## Bi₂O₅Sr₂ (P2₁/c)
DFT (r2SCAN) results
average second-order on-site IFC of Sr atoms: 110 N/m
average second-order on-site IFC of Bi atoms: 270 N/m
average second-order on-site IFC of O atoms: 131 N/m

## AlGaTe₄Zn (I4̄)
r2SCAN+rVV10 results
average second-order on-site IFC of Zn atoms: 82 N/m
average second-order on-site IFC of Ga atoms: 127 N/m
average second-order on-site IFC of Al atoms: 137 N/m
average second-order on-site IFC of Te atoms: 114 N/m

## ordered Sn₀.₁₂₅Ge₀.₈₇₅ (P4̄3m)
DFT (r2SCAN) results
average second-order on-site IFC of Sn atoms: 184 N/m
average second-order on-site IFC of Ge atoms: 170 N/m

## Ag₂BaF₂Se₂Sr (P4mm)
DFT (r2SCAN) results
average second-order on-site IFC of Ag atoms: 37 N/m
average second-order on-site IFC of Ba atoms: 98 N/m
average second-order on-site IFC of Sr atoms: 82 N/m
average second-order on-site IFC of Se atoms: 78 N/m
average second-order on-site IFC of F atoms: 64 N/m

## K₂Co(CO₃)₂·4H₂O (P2₁/c)
r2SCAN+U+rVV10 results
average second-order on-site IFC of K atoms: 46 N/m
average second-order on-site IFC of Co atoms: 196 N/m
average second-order on-site IFC of H atoms: 230 N/m
average second-order on-site IFC of C atoms: 888 N/m
average second-order on-site IFC of O atoms: 437 N/m

## Ca₂GePd₃ (R3̄m)
DFT (r2SCAN) results
average second-order on-site IFC of Ca atoms: 69 N/m
average second-order on-site IFC of Pd atoms: 102 N/m
average second-order on-site IFC of Ge atoms: 99 N/m

## Ba₆O₈Zr (Fm3̄m)
DFT (r2SCAN) results
average second-order on-site IFC of Ba atoms: 92 N/m
average second-order on-site IFC of Zr atoms: 290 N/m
average second-order on-site IFC of O atoms: 92 N/m

## HfPdAs (P-62m)
DFT (r2SCAN) results
average second-order on-site IFC of Hf atoms: 117 N/m
average second-order on-site IFC of Pd atoms: 102 N/m
average second-order on-site IFC of As atoms: 162 N/m